- Ga5As2Sb3, (100)-oriented slab, t_film ≈ 8 Å, surface ∥ parent {110}_cubic, outermost As → N: DFT (LDA) ionization energy 4.84 eV
- PbSiAs2 (R3m), 2D slab, 1L: PBE+D3(BJ) (remark: doubtful) ionization energy 3.79 eV
- B2 KCl(110) slab (Pm-3m), film thickness 16.3 Å: PBE+D4 ionization energy 5.56 eV; vs lab value: KCl (phase not stated): ionisation energy 8.6 eV (valence band below vacuum level, electron absorption)
- TiO2 (Pnma), (010) surface, 5.6 Å film: DFT-PBE ionization energy 7.93 eV; vs lab value: TiO2 (anatase, I41/amd): ionisation energy 7.3 eV (valence band maximum relative to vacuum)